[r2SCAN+rVV10] m-ZrO2(-111) fluorinated to 18.0 F per nm², reaction Zr* + F* + Sn(acac)2(g) → Zr(acac)* + SnF(acac)(g) at a top Zr atom (originally bonded to 6 F; already out on the surface, 6.4 Å from its lattice site), in a rebuilt form of the surface, 1.33 nm² cell (remark: not checked against measurements; includes a rearrangement of the surface; the surface has many rebuilt forms, and lower ones may exist; the surface is metastable, as it has a lower form): energy change on ligand uptake = -1.12 eV
[RPBE//r2SCAN+rVV10] (-111) HfF4 surface, reaction Hf(OCH3)3* + F* + CH3OH(g) → Hf(OCH3)4* + HF(g) at a top Hf atom (originally bonded to 6 F), 1.78 nm² cell (remark: not checked against measurements; a state may be metastable): energy change on ligand uptake = 0.93 eV